compound; system; method; remark; result
nitrogen incorporated in place of oxygen in an amorphous oxide of In, Ga and Zn in the atomic ratio 1:4:1; O site, d(Ga–O) = 1.83, 1.92, 2.15 Å in the defect-free cell; HSE06 (relaxed in HSE06); "a learned potential made the glass; not checked against measurements, and a related check on crystals missed; one site in one model; includes a lasting rearrangement of the glass"; effective electron–electron correlation energy U -0.42 eV
the gas-phase dissociation LuOCl → LuCl + O; -; CCSD(T)//ωB97X-D3(BJ); not checked against measurements; 0 K bond dissociation energy 5.45 eV